Simulation summary

Mg₅Y₆Bi [Immm, No. 71], neutral missing magnesium atom (site 2 of 3), supercell of 24 atoms by GGA-PBEsol → D(E) averaged from about 0.4 eV below to about 0.4 eV above EF 0.968 states/eV per atom
ordered LaIn₀.₅Ga₀.₅ [P4/mmm, No. 123], copper-for-gallium substitution, sublattice concentration 1/8 by optPBE-vdW → D(E) averaged from about 0.4 eV below to about 0.4 eV above EF 0.808 states/eV per atom
Hf₂ZrNbN₄ [Pmm2, No. 25], neutral missing hafnium atom (site 1 of 2), supercell of 32 atoms by r2SCAN+SOC → D(E) averaged from about 0.4 eV below to about 0.4 eV above EF 0.284 states/eV per atom
Sc2SbSe [Pnma] by LDA → D(E) averaged from about 0.4 eV below to about 0.4 eV above EF 0.533 states/eV per atom
ScTiIr [P31m, No. 157], tungsten-for-titanium substitution, sublattice concentration 1/9 by r²SCAN → D(E) averaged from about 0.4 eV below to about 0.4 eV above EF 0.927 states/eV per atom
CaZrMn₄Si₄ [P4/mmm, No. 123], scandium-for-zirconium substitution, sublattice concentration 1/4 by r²SCAN → D(E) averaged from about 0.4 eV below to about 0.4 eV above EF 0.478 states/eV per atom, DOS spin polarization near EF -29.77 %, cell spin magnetic moment 36.76 μ_B, maximum site-projected spin moment 2.498 μ_B
SrCo₂GeP [I4mm, No. 107], zinc-for-germanium substitution, sublattice concentration 1/5 by GGA-PBEsol → D(E) averaged from about 0.4 eV below to about 0.4 eV above EF 0.604 states/eV per atom
Y₂Co₄Si₃P [P4mm, No. 99], neutral interstitial hydrogen atom, supercell of 40 atoms by r²SCAN → D(E) averaged from about 0.4 eV below to about 0.4 eV above EF 0.493 states/eV per atom, cell spin magnetic moment 5.128 μ_B, maximum site-projected spin moment 0.717 μ_B
Mo₇Ag [P4/mmm, No. 123], neutral molybdenum-on-silver antisite defect, supercell of 32 atoms by HSE06 → D(E) averaged from about 0.4 eV below to about 0.4 eV above EF 0.596 states/eV per atom
YRh₂Sn [P6₃/mmc, No. 194], neutral missing tin atom, supercell of 32 atoms by GGA-PBEsol → D(E) averaged from about 0.4 eV below to about 0.4 eV above EF 0.766 states/eV per atom
La₂Rh₃GaSi₄ [P4̄m2, No. 115], neutral missing silicon atom (site 1 of 3), supercell of 30 atoms by TM → D(E) averaged from about 0.4 eV below to about 0.4 eV above EF 0.559 states/eV per atom
Ta4V2Si5 [C2/c], Ge substituting for Si (next to 3 Si, 5 Ta and 2 V), 1 in 20 by r²SCAN → D(E) averaged from about 0.4 eV below to about 0.4 eV above EF 0.510 states/eV per atom
ordered RuCl₂.₅I₀.₅ [Amm2, No. 38], neutral interstitial xenon atom, supercell of 32 atoms by HISS (remark: doubtful: the result may owe much to the strain of another method's geometry) → D(E) averaged from about 0.4 eV below to about 0.4 eV above EF 0.120 states/eV per atom
Ba₂GaBi₅ [I4mm, No. 107] by r²SCAN → D(E) averaged from about 0.4 eV below to about 0.4 eV above EF 0.489 states/eV per atom
FeNi₂InC [P4/mmm, No. 123], neutral missing indium atom, supercell of 30 atoms by LDA (remark: not the ground state) → D(E) averaged from about 0.4 eV below to about 0.4 eV above EF 0.861 states/eV per atom, DOS spin polarization near EF -20.06 %, cell spin magnetic moment 10.21 μ_B, maximum site-projected spin moment 2.153 μ_B
Pd₂P [Fm3̄m, No. 225] by GGA-PBEsol → D(E) averaged from about 0.4 eV below to about 0.4 eV above EF 0.677 states/eV per atom
L12 Pt₃Sn [Pm3̄m, No. 221] by HSE03 → D(E) averaged from about 0.4 eV below to about 0.4 eV above EF 0.265 states/eV per atom
ZrAu [P4/mmm], Li substituting for Au, 1 in 16 by HSE06 → D(E) averaged from about 0.4 eV below to about 0.4 eV above EF 0.854 states/eV per atom
Ca₅Mg [P4/mmm, No. 123], neutral missing calcium atom (site 3 of 3), supercell of 24 atoms by r²SCAN → D(E) averaged from about 0.4 eV below to about 0.4 eV above EF 1.037 states/eV per atom
Ba₂Pd₆BSb [C2/m, No. 12] by HSE06 (remark: doubtful: the average over energy may be far from the value at the Fermi level itself, and can even change the other way) → D(E) averaged from about 0.4 eV below to about 0.4 eV above EF 0.392 states/eV per atom
Nb6Cu7 [R-3m] by r2SCAN+SOC → D(E) averaged from about 0.4 eV below to about 0.4 eV above EF 0.961 states/eV per atom
ZrTiN2 [P4mm], Mo substituting for Zr (site 4 of 4), 25% Mo by r²SCAN → D(E) averaged from about 0.4 eV below to about 0.4 eV above EF 0.484 states/eV per atom
L12 Ni₃Ge by v2-sregTM → D(E) averaged from about 0.4 eV below to about 0.4 eV above EF 0.671 states/eV per atom
SrMg₂In₉ [P4/mmm, No. 123] by optB88-vdW → D(E) averaged from about 0.4 eV below to about 0.4 eV above EF 0.463 states/eV per atom